Compound; Symmetry; Case; Theory; Remark; ⁶⁹Ga isotropic hyperfine coupling [MHz]; ⁶⁹Ga anisotropic hyperfine parameter b (A∥ = a + 2b) [MHz]
α-GaN; -; B(Ga)-N(i) associate, charge +1, spin 1, about Cs symmetry, nucleus: Ga with 4 N at 1.93 to 1.96 Å, 4.27 Å from the atom with the most spin, mean of 2 alike; PBEsol on HSE06 geometries; the isotropic part lacks core polarization; 26.6; 2.45
beta-Ga2O3; C2/m; interstitial N, charge 0, spin 1/2, about C1 symmetry, nucleus: Ga with 1 N at 1.94 Å and 5 O at 1.95 to 2.15 Å, 1.94 Å from the atom with the most spin; DD-PBE0 on HSE06 geometries; the isotropic part lacks core polarization; -111; 2.08
InGaZnO4; P2/m, no. 10; Al(Ga)-F(i) associate, Ga and Zn ordered in rows, charge +2, spin 3/2, about C1 symmetry, nucleus: Ga with 5 O at 1.89 to 2.10 Å, 4.38 Å from the atom with the most spin; r²SCAN on HSE06 geometries; "the isotropic part lacks core polarization; in a test radical the isotropic part was over 25% off the all-electron value"; -29.4; -0.69
zincblende GaAs; -; P(Ga), charge +1, spin 1/2, about C3v symmetry, nucleus: Ga with 4 As at 2.45 to 2.46 Å, 6.16 Å from the atom with the most spin, mean of 6 alike; DD-PBE0 on HSE06 geometries; the isotropic part lacks core polarization; 51.1; 1.39
wurtzite ZnO; P63mc; Ga on Zn's site next to a vacancy of Zn, charge 0, spin 1/2, about C1 symmetry, nucleus: Ga with 4 O at 1.80 to 1.90 Å, part of the defect, 4.77 Å from the atom with the most spin; PBEsol on HSE06 geometries; the isotropic part lacks core polarization; -1.71; 0.05
zincblende GaP; -; P(i), charge 0, spin 1/2, about Cs symmetry, nucleus: Ga with 4 P at 2.33 to 2.41 Å, 2.78 Å from the atom with the most spin, mean of 2 alike; HSE; the isotropic part lacks core polarization; 12.8; -2.98